First-principles data

According to r²SCAN, a Zn atom (bonded to 4 O; 3.52 Å from the defect) at an O vacancy holding one H (charge +1; as H on metal; the missing O was bonded to 1 In, 2 Ga and 1 Zn; nearest metals Ga at 2.0 Å, Ga at 2.0 Å, Zn at 2.1 Å, In at 2.4 Å and Zn at 3.7 Å) in InGaZnO4 in a low-density amorphous state at 5.24 g/cm³ (remark: not checked against measurements; a learned potential made the glass; the structure isn't a minimum in HSE06; without the cell's charged background, about 0.2 eV higher per unit of positive charge; with the core hole its sign may differ) has an initial-state Zn 1s binding-energy shift (relative to its element's mean in the defect-free film) of 0.00 eV and an initial-state Zn 1s binding-energy shift (relative to the same atom without the defect) of 0.17 eV.